According to LDA, Mo5Ge3 in I4/mcm has a formation energy of -0.18 eV per atom. According to PBE, rhombohedral Al4C3 in R-3m (+1.5% biaxial strain in the (0001) plane) has a lowest optical phonon at the zone centre (negative if imaginary) of 170.1 cm⁻¹. According to PBE, Sr2AgCBr in P4/mmm has a volume of 25.8 Å³ per atom. According to PBE, NiPdCoFe in Pmmm has a density of states within about 0.2 eV of the Fermi level of 0.701 states/eV per atom, a mean Fermi velocity of 3.676 10⁵ m/s, a spin polarisation near the Fermi level of -56.16 % and a largest spin moment on one atom of 2.850 μB. At the RPBE level, PbSi in F-43m shows a density of states within about 0.2 eV of the Fermi level of 0.089 states/eV per atom. According to PET-MAD-S 1.6 (machine-learned potential), potassium tetrafluoroargentate(II) in I4/mmm has a lowest optical phonon at the zone centre (negative if imaginary) of 53.29 cm⁻¹. At the WC level, YAlAs2 in P4/mmm shows a mean Fermi velocity of 5.896 10⁵ m/s. At the r2SCAN level, GaAuNI in R3m (remark: doubtful) shows a mean Fermi velocity of 6.948 10⁵ m/s. At the r2SCAN level, Sn2SrCaSe6 in Imm2 shows a density of 4.978 g/cm³, a mean distance to the nearest neighbour of 2.770 Å, a lattice constant a of 7.331 Å, a lattice constant b of 10.49 Å, a lattice constant c of 7.277 Å and a mean distance from the Ca site to its 5 nearest neighbours of 2.992 Å. According to PBE+U, CrGaO3 in R3c has a hole mass (harmonic mean over directions) of 2.166 m_e and a largest spin moment on one atom of 3.012 μB. According to HSE06, a two-dimensional (2D) nanosheet of PtSnZr2Se8 has a calculated smallest direct gap of 0.932 eV. At the PBEsol level, Cu2Mg in Fd-3m (at a pressure of 15 GPa) shows a density of states within about 0.2 eV of the Fermi level of 0.406 states/eV per atom. At the r2SCAN level, Ge5SnN8 in Pm shows an electron effective mass of 0.23 electron masses. According to PBEsol, Sn2GeC in I2_12_12_1 has a density of 6.383 g/cm³, a mean distance to the nearest neighbour of 2.247 Å, a lattice constant a of 5.556 Å, a lattice constant b of 5.709 Å, a lattice constant c of 10.57 Å and a mean distance from the C site to its 4 nearest neighbours of 2.137 Å. According to PBE+U, Nb4Ni2Rb2O13 in C2/m has a formation energy of -2.62 eV per atom. At the PET-OMAD-S (machine-learned potential) level, NbZrSi2 in Pmmm shows a formation energy of -0.50 eV per atom.